Computed values

1. triclinic RhBi₂₄As₇S₄₈ (P1): r²SCAN+rVV10 shear modulus 13 GPa, Young's modulus 34 GPa
2. SnCdP₂ chalcopyrite, neutral missing cadmium atom (V(Cd)): r²SCAN+rVV10 change of the net moment by a vacancy 0.00 μB
3. trigonal Nb₂CuCS₂ (P3m1): r2SCAN meta-GGA theoretical band gap 0.00 eV
4. Cr3Si4 (I4/mmm): GGA-PBEsol shear modulus 163 GPa, Young's modulus 391 GPa
5. CuPt-ordered Ga2AsP (R3m), neutral Ga vacancy, Ga-rich: r2SCAN meta-GGA formation energy 3.89 eV
6. tetragonal CuCeAsH (P4/nmm): r2SCAN meta-GGA (remark: the magnetic order is undecided) net magnetic moment 0.25 μB/atom
7. AgIr2S4 (Fd-3m), (110) surface: r2SCAN meta-GGA surface energy 0.96 J/m2
8. Nd3GaC3 (Pmma): r²SCAN+D4 density 6.42 g/cm³, energy above competing phases 8 meV/atom, states at Fermi level 0.37 per eV per atom
9. Ti3N2 (R-3c): r2SCAN meta-GGA shear modulus 143 GPa, Young's modulus 359 GPa
10. triclinic RuHg₇Ag₁₆Si₈O₃₂ (P1): r²SCANh (remark: the magnetic order is undecided) net magnetic moment 0.05 μB/atom
11. monoclinic InAu₆Cu₅ (P2/m): r2SCAN meta-GGA volume 15.3 Å³/atom
12. hexagonal HfNi₂Sb(101̄2) surface (P6₃/mmc): PET-MAD, on structures that it relaxed and DFT didn't (remark: on (10−12), with the saddle 0.29 eV below the gas) barrier to splitting gaseous H2 by a learned potential, which relaxed the structures 0.00 eV
13. tetragonal Cu₂Pd₅Sb (I4/mmm): r2SCAN meta-GGA net magnetic moment 0.00 μB/atom
14. monoclinic NbRbSBr₄(3 1 1̄) surface (C2): r2SCAN meta-GGA surface energy 0.09 J/m2
15. LuAlO3 (Pnma): an optimally tuned hybrid (PBE-based) tuned share of exact exchange at short range 31.4 %, spread of the Wannier function that it's tuned on 1.06 Å²
16. orthorhombic PbSO₃ (Pnma): DD-RSH-CAM with spin-orbit coupling theoretical band gap 5.45 eV